Computed values

Formula & Space group & Functional & Remark & Highest Γ-point phonon frequency [cm⁻¹] \\
\hline
C$_{26}$H$_{16}$ & P-1, triclinic & r2SCAN+D3(BJ) & without LO-TO splitting & 3188 \\